Simulation summary

aqueous conversion of [TiO(C4H6O5)(H2O)4]²⁺ (octahedral, singlet, ligand bound by 1 carboxyl O, protonated at alcohol O and carboxyl O ×2) to [Ti(C4H5O5)(OH)(H2O)4]²⁺ (octahedral, singlet, ligand bound by 1 alcohol O, protonated at carboxyl O ×2), balanced by liquid water; ligand, in any protonation state: L-malate by ωB97M-V/SMD//B3LYP-D4 with 12 explicit outer waters and a learned potential's vibrations (remark: not checked against measurements; unsure by about 10 kJ/mol) -> standard Gibbs free energy change at 25 °C 6.0 kJ/mol
aqueous conversion of [Pb(HSO4)(H2O)5]⁺ (roughly octahedral, singlet, ligand bound by 1 sulfuryl O, protonated at sulfuryl O) to [Pb(HSO4)(H2O)3]⁺ (seesaw, singlet, ligand bound by 1 sulfuryl O, protonated at sulfuryl O), balanced by liquid water; ligand, in any protonation state: sulfate by LC-ωPBE-D3(BJ)/SMD//B3LYP-D4 with no outer waters (remark: not checked against measurements) -> standard Gibbs free energy change at 25 °C -13.7 kJ/mol
aqueous conversion of [Mn(C6H4O2)(OH)(H2O)2]⁻ (distorted trigonal bipyramidal, sextet, ligand bound by 2 phenolic O) to [Mn(C6H4O2)(OH)(H2O)]⁻ (tetrahedral, sextet, ligand bound by 2 phenolic O), balanced by liquid water; ligand, in any protonation state: catecholate by LC-ωPBE-D3(BJ)/SMD//B3LYP-D4 with no outer waters (remark: not checked against measurements) -> standard Gibbs free energy change at 25 °C -7.4 kJ/mol
aqueous conversion of [Y(C2H4NO2)2(H2O)4]⁺ (dodecahedral, singlet, ligand bound by 2 amine N and 2 carboxyl O) to [Y(C2H4NO2)2(H2O)5]⁺ (capped square antiprismatic, singlet, ligand bound by 2 amine N and 2 carboxyl O), balanced by liquid water; ligand, in any protonation state: glycinate by PBE0-D3(BJ)/SMD//B3LYP-D4 with no outer waters (remark: not checked against measurements) -> standard Gibbs free energy change at 25 °C 25.6 kJ/mol
aqueous conversion of [ReO3(C4H5O6)(H2O)] (distorted octahedral, singlet, ligand bound by 1 alcohol O and 1 carboxyl O, protonated at alcohol O and carboxyl O ×2) to [ReO3(C4H5O6)] (trigonal bipyramidal, singlet, ligand bound by 1 alcohol O and 1 alcohol OH, protonated at carboxyl O ×2 and coordinated alcohol O), balanced by liquid water; ligand, in any protonation state: L-tartrate by PBE0-D3(BJ)/SMD//B3LYP-D4 with no outer waters (remark: not checked against measurements) -> standard Gibbs free energy change at 25 °C -7.8 kJ/mol
aqueous conversion of [Cu(C3H4N2)3(H2O)2]²⁺ (square pyramidal, doublet, ligand bound by 3 ring N, protonated at ring N ×3) to [Cu(C3H4N2)3(H2O)]²⁺ (square planar, doublet, ligand bound by 3 ring N, protonated at ring N ×3), balanced by liquid water; ligand, in any protonation state: imidazole by r2SCAN-D4/SMD//B3LYP-D4 with no outer waters (remark: not checked against measurements) -> standard Gibbs free energy change at 25 °C 12.4 kJ/mol
aqueous conversion of [Sn(NH2OH)(OH)(H2O)2]⁺ (distorted seesaw, singlet, ligand bound by 1 O on N, protonated at amine N) to [Sn(NH2OH)(OH)(H2O)2]⁺ (seesaw, singlet, ligand bound by 1 amine N, protonated at O on N), ligand, in any protonation state: hydroxylamine by r2SCAN-D4/SMD//B3LYP-D4 with no outer waters (remark: not checked against measurements) -> standard Gibbs free energy change at 25 °C 3.1 kJ/mol
aqueous conversion of [Cd(C6H6O7)(H2O)3] (octahedral, singlet, ligand bound by 1 alcohol OH and 2 carboxyl O, protonated at carboxyl O and coordinated alcohol O) to [Cd(C6H6O7)(H2O)5] (octahedral, singlet, ligand bound by 1 carboxyl O, protonated at alcohol O and carboxyl O), balanced by liquid water; ligand, in any protonation state: citrate by ωB97M-V/SMD//B3LYP-D4 with 12 explicit outer waters and a learned potential's vibrations (remark: not checked against measurements; unsure by about 10 kJ/mol) -> standard Gibbs free energy change at 25 °C 12.0 kJ/mol
aqueous conversion of [Sn(HSO4)(SO4)(OH)(H2O)3] (octahedral, singlet, ligand bound by 2 sulfuryl O, protonated at sulfuryl O) to [Sn(HSO4)2(OH)2(H2O)2] (octahedral, singlet, ligand bound by 2 sulfuryl O, protonated at sulfuryl O ×2), balanced by liquid water; ligand, in any protonation state: sulfate by LC-ωPBE-D3(BJ)/SMD//B3LYP-D4 with no outer waters (remark: not checked against measurements) -> standard Gibbs free energy change at 25 °C 11.7 kJ/mol
aqueous conversion of [Cu(C2H2N3)(C2H3N3)(H2O)3]⁺ (square pyramidal, doublet, ligand bound by 2 ring N, protonated at ring N) to [Cu(C2H2N3)(C2H3N3)(H2O)4]⁺ (octahedral, doublet, ligand bound by 2 ring N, protonated at ring N), balanced by liquid water; ligand, in any protonation state: 1,2,4-triazole by LC-ωPBE-D3(BJ)/SMD//B3LYP-D4 with no outer waters (remark: not checked against measurements) -> standard Gibbs free energy change at 25 °C 12.0 kJ/mol
aqueous conversion of [Ce(C4H2O4)(H2O)8]⁺ (capped square antiprismatic, doublet, ligand bound by 1 carboxyl O) to [Ce(C4H2O4)(H2O)6]⁺ (square antiprismatic, doublet, ligand bound by 2 carboxyl O), balanced by liquid water; ligand, in any protonation state: maleate by LC-ωPBE-D3(BJ)/SMD//B3LYP-D4 with no outer waters (remark: not checked against measurements) -> standard Gibbs free energy change at 25 °C -24.0 kJ/mol
aqueous conversion of [Ce(C2H5O7P2)(OH)(H2O)4] (dodecahedral, singlet, ligand bound by 3 phosphoryl O, protonated at alcohol O and phosphoryl O) to [Ce(C2H5O7P2)(OH)(H2O)4] (dodecahedral, singlet, ligand bound by 1 alcohol O and 2 phosphoryl O, protonated at phosphoryl O ×2), ligand, in any protonation state: 1-hydroxyethane-1,1-diphosphonate by ωB97M-V/SMD//B3LYP-D4 with 12 explicit outer waters and a learned potential's vibrations (remark: not checked against measurements; unsure by about 10 kJ/mol) -> standard Gibbs free energy change at 25 °C 11.0 kJ/mol